gas-phase proton-transfer reaction Al(CH3)2Cl + CH3CH2OH → Al(CH3CH2O)(CH3)Cl + CH4
functional: ωB97X-D3(BJ)
entropy of activation at 298 K with respect to the free reactants (singlet channel, 1 bar standard state): -177.8 J/(mol K)
ZPE contribution to ΔH‡ relative to the separated reactants on the singlet surface: -3.0 kJ/mol

the gas-phase addition RuO4 + SiCl(CH3)3 → RuO3(Si(CH3)3(O))Cl
functional: ωB97X-D3(BJ)
entropy of activation at 298 K with respect to the free reactants (singlet channel, 1 bar standard state): -159.8 J/(mol K)
ZPE contribution to ΔH‡ relative to the separated reactants on the singlet surface: 2.9 kJ/mol

ligand redistribution SiBr4(g) + SiH2Cl2(g) → SiHBr3(g) + SiHBrCl2(g)
functional: ωB97X-D3(BJ)
entropy of activation at 298 K with respect to the free reactants (singlet channel, 1 bar standard state): -167.7 J/(mol K)
ZPE contribution to ΔH‡ relative to the separated reactants on the singlet surface: 3.4 kJ/mol

gas-phase protolysis Ta((CH3)3CN)(N(CH3)2)3 + N2H4 → Ta((CH3)3CN)(N(CH3)2)2(NH2NH) + HN(CH3)2
functional: ωB97X-D3(BJ)
entropy of activation at 298 K with respect to the free reactants (singlet channel, 1 bar standard state): -189.4 J/(mol K)
ZPE contribution to ΔH‡ relative to the separated reactants on the singlet surface: -2.8 kJ/mol

gas-phase reaction between WO2Cl2 and HBr yielding the addition product WO(OH)BrCl2
functional: ωB97X-D3(BJ)
entropy of activation at 298 K with respect to the free reactants (singlet channel, 1 bar standard state): -146.4 J/(mol K)
ZPE contribution to ΔH‡ relative to the separated reactants on the singlet surface: -0.3 kJ/mol

the gas-phase reaction Hf(CH3)2Cp2 + SiH(NH2)3 → HfH(CH3)2Cp + Si(NH2)3(cyclo[CHCHCHCHCH]), second reactant: a molecular model of a hydride on nitride; surface modeled: silicon nitride
functional: ωB97X-D3(BJ)
remark: another of the model's groups binds in the highest saddle, which may lie too low
entropy of activation at 298 K with respect to the free reactants (singlet channel, 1 bar standard state): -211.4 J/(mol K)
ZPE contribution to ΔH‡ relative to the separated reactants on the singlet surface: 8.5 kJ/mol

the gas-phase abstraction Cu(P(CH3)3)(acac) + NH2 → Cu(P(CH2)(CH3)2)(acac) + NH3, acac: acetylacetonate
functional: ωB97X-D3(BJ)
ΔS‡ (298 K, 1 bar, doublet path, vs. separated reactants): -172.5 J/(mol K)
zero-point energy of the doublet transition state relative to the separated reactants: 4.6 kJ/mol

gas-phase protolysis Mo(CH2CHCH2)Cp(CO)2 + H2O2 → Mo(OOH)Cp(CO)2 + CH3CHCH2
functional: ωB97X-D3(BJ)
entropy of activation at 298 K with respect to the free reactants (singlet channel, 1 bar standard state): -162.3 J/(mol K)
ZPE contribution to ΔH‡ relative to the separated reactants on the singlet surface: -10.2 kJ/mol

gas-phase proton-transfer reaction Ti(OH)2F2 + H2O → Ti(OH)3F + HF
functional: ωB97X-D3(BJ)
entropy of activation at 298 K with respect to the free reactants (singlet channel, 1 bar standard state): -171.7 J/(mol K)
ZPE contribution to ΔH‡ relative to the separated reactants on the singlet surface: 2.8 kJ/mol

the gas-phase ligand exchange Ru(C2H5)Cp(CO)2 + SiH(CH3)3 → RuHCp(CO)2 + Si(CH2CH3)(CH3)3
functional: ωB97X-D3(BJ)
entropy of activation at 298 K with respect to the free reactants (singlet channel, 1 bar standard state): -192.0 J/(mol K)
ZPE contribution to ΔH‡ relative to the separated reactants on the singlet surface: 3.0 kJ/mol

the gas-phase protolysis Ir(EtCp)(CO)2 + CH3OH → Ir(CH3O)(CO)2 + EtCpH, EtCpH: 1-ethylcyclopentadiene
functional: ωB97X-D3(BJ)
entropy of activation at 298 K with respect to the free reactants (singlet channel, 1 bar standard state): -173.8 J/(mol K)
ZPE contribution to ΔH‡ relative to the separated reactants on the singlet surface: -7.7 kJ/mol

gas-phase protolysis MoHCp(CO)3 + HI → MoHI(CO)3 + CpH
functional: ωB97X-D3(BJ)
entropy of activation at 298 K with respect to the free reactants (singlet channel, 1 bar standard state): -148.4 J/(mol K)
ZPE contribution to ΔH‡ relative to the separated reactants on the singlet surface: 8.6 kJ/mol

ligand redistribution NbH2F3(g) + AlH3(g) → NbH3F2(g) + AlH2F(g)
functional: ωB97X-D3(BJ)
entropy of activation at 298 K with respect to the free reactants (singlet channel, 1 bar standard state): -150.9 J/(mol K)
ZPE contribution to ΔH‡ relative to the separated reactants on the singlet surface: 13.5 kJ/mol

gas-phase proton-transfer reaction SiCl4 + (CH3)2NNH2 → SiCl3NHN(CH3)2 + HCl
functional: ωB97X-D3(BJ)
entropy of activation at 298 K with respect to the free reactants (singlet channel, 1 bar standard state): -169.7 J/(mol K)
ZPE contribution to ΔH‡ relative to the separated reactants on the singlet surface: 1.9 kJ/mol

the gas-phase protolysis MoCl5 + HBr → MoBrCl4 + HCl
functional: ωB97X-D3(BJ)
ΔS‡ (298 K, 1 bar, doublet path, vs. separated reactants): -153.9 J/(mol K)
zero-point energy of the doublet transition state relative to the separated reactants: -2.3 kJ/mol

gas-phase ligand exchange Ru(CH3)Cp(CO)2 + AlCl3 → RuCpCl(CO)2 + Al(CH3)Cl2
functional: ωB97X-D3(BJ)
entropy of activation at 298 K with respect to the free reactants (singlet channel, 1 bar standard state): -174.3 J/(mol K)
ZPE contribution to ΔH‡ relative to the separated reactants on the singlet surface: -1.4 kJ/mol

the gas-phase addition WO2Cl2 + GeH4 → W(GeH3O)(OH)Cl2
functional: ωB97X-D3(BJ)
entropy of activation at 298 K with respect to the free reactants (singlet channel, 1 bar standard state): -145.1 J/(mol K)
ZPE contribution to ΔH‡ relative to the separated reactants on the singlet surface: 2.3 kJ/mol

the gas-phase ligand exchange MoCp2Cl2 + Al(CH3)3 → Mo(CH3)Cp2Cl + Al(CH3)2Cl
functional: ωB97X-D3(BJ)
remark: spin-contaminated
entropy of activation at 298 K with respect to the free reactants (singlet channel, 1 bar standard state): -184.3 J/(mol K)
ZPE contribution to ΔH‡ relative to the separated reactants on the singlet surface: 1.5 kJ/mol

the gas-phase protolysis RhCl(CO)2 + CH3CH2OH → Rh(CH3CH2O)(CO)2 + HCl
functional: ωB97X-D3(BJ)
entropy of activation at 298 K with respect to the free reactants (singlet channel, 1 bar standard state): -180.6 J/(mol K)
ZPE contribution to ΔH‡ relative to the separated reactants on the singlet surface: -11.2 kJ/mol

gas-phase reaction MoCp2 + SiH(OSiH3)3 → MoH(Si(OSiH3)3)Cp2, second reactant: a molecular model of a hydride; surface modeled: silica
functional: ωB97X-D3(BJ)
ΔS‡(298 K, 1 bar) from separated reactants on the triplet surface: -203.9 J/(mol K)
vibrational zero-point energy of the triplet transition state relative to that of the isolated reactants: 6.8 kJ/mol

gas-phase proton-transfer reaction Ta(NH2)2F3 + NH3 → Ta(NH2)3F2 + HF
functional: ωB97X-D3(BJ)
entropy of activation at 298 K with respect to the free reactants (singlet channel, 1 bar standard state): -155.5 J/(mol K)
ZPE contribution to ΔH‡ relative to the separated reactants on the singlet surface: 4.9 kJ/mol

gas-phase ligand exchange Rh(Me-amd)(CO)2 + Zn(C2H5)2 → Rh(C2H5)(CO)2 + Zn(Me-amd)(C2H5), Me-amd: N,N'-dimethylacetamidinate
functional: ωB97X-D3(BJ)
entropy of activation at 298 K with respect to the free reactants (singlet channel, 1 bar standard state): -204.1 J/(mol K)
ZPE contribution to ΔH‡ relative to the separated reactants on the singlet surface: 2.5 kJ/mol

gas-phase reaction between Hf(CH3O)4 and CH3 yielding Hf(CH3O)3(HCHO) and CH4 by abstraction
functional: ωB97X-D3(BJ)
ΔS‡ (298 K, 1 bar, doublet path, vs. separated reactants): -131.0 J/(mol K)
zero-point energy of the doublet transition state relative to the separated reactants: -1.5 kJ/mol

gas-phase reaction AlH(CH3)2 + CH3CH(CH3)OH → AlH(CH3CH(CH3)O)(CH3) + CH4
functional: ωB97X-D3(BJ)
entropy of activation at 298 K with respect to the free reactants (singlet channel, 1 bar standard state): -183.1 J/(mol K)
ZPE contribution to ΔH‡ relative to the separated reactants on the singlet surface: -2.1 kJ/mol